DFT results

- a-InGaZnO4 model prepared by cooling at 270 K/ps, O atom (bonded to 2 In, 1 Ga and 1 Zn at 2.00 to 2.16 Å), no defects, quench #8: HSE06 on r2SCAN geometries (remark: such values missed their lab check; a learned potential made the glass) ¹⁷O quadrupolar coupling constant C_Q 2.52 MHz